- gas-phase dissociation Pt(OH)(Me-amd)⁺ → Pt(Me-amd) + OH⁺, Me-amd: N,N'-dimethylacetamidinato: ωB97M-V//ωB97X-D3(BJ) (remark: not checked against measurements) dissociation energy at 0 K 9.64 eV
- the gas-phase dissociation VCpF⁺ → VF + Cp⁺: ωB97M-V//ωB97X-D3(BJ) (remark: not checked against measurements; unsure, as CCSD(T) disagrees) dissociation energy at 0 K 5.61 eV
- gas-phase dissociation BMe3(NHMe2)⁺ → BMe3 + HNMe2⁺: ωB97M-V//ωB97X-D3(BJ) (remark: not checked against measurements) dissociation energy at 0 K 0.73 eV
- gas-phase dissociation Pt(OH)(hfac)⁻ → Pt(OH)⁻ + hfac, hfac: hexafluoroacetylacetonato: ωB97M-V//ωB97X-D3(BJ) (remark: not checked against measurements) dissociation energy at 0 K 4.43 eV
- the gas-phase dissociation Sc(NMe2)3⁺ → Sc(NMe2)2⁺ + NMe2: ωB97M-V//ωB97X-D3(BJ) (remark: not checked against measurements) dissociation energy at 0 K 1.97 eV
- gas-phase dissociation As(OH)(OiPr)2⁺ → As(OiPr)2 + OH⁺: ωB97M-V//ωB97X-D3(BJ) (remark: not checked against measurements) dissociation energy at 0 K 7.95 eV
- the gas-phase dissociation Y(iPr)Cl2⁺ → YCl2 + iPr⁺: ωB97M-V//ωB97X-D3(BJ) (remark: not checked against measurements) dissociation energy at 0 K 2.28 eV
- the gas-phase dissociation Co(NH2)(iPr-amd)⁺ → Co(NH2)⁺ + iPr-amd, iPr-amd: N,N'-diisopropylacetamidinato: ωB97M-V//ωB97X-D3(BJ) (remark: not checked against measurements; a ground state's spin is unsure) dissociation energy at 0 K 4.08 eV
- gas-phase dissociation SeH(hmds)⁻ → Se(hmds) + H⁻, hmds: bis(trimethylsilyl)amido: ωB97M-V//ωB97X-D3(BJ) (remark: not checked against measurements) dissociation energy at 0 K 2.84 eV
- gas-phase dissociation Hf(NMe2)(OH)3⁺ → Hf(OH)3 + NMe2⁺ (rearranged): ωB97M-V//ωB97X-D3(BJ) (remark: not checked against measurements) dissociation energy at 0 K 2.31 eV
- gas-phase dissociation Y(NH2)(OiPr)2⁻ → Y(NH2)(OiPr)⁻ + OiPr: ωB97M-V//ωB97X-D3(BJ) (remark: not checked against measurements) dissociation energy at 0 K 4.46 eV
- the gas-phase dissociation Mo(CO)5(thf)⁺ → Mo(CO)4(thf) + CO⁺, thf: tetrahydrofuran: ωB97M-V//ωB97X-D3(BJ) (remark: not checked against measurements; far from the other functionals) dissociation energy at 0 K 8.72 eV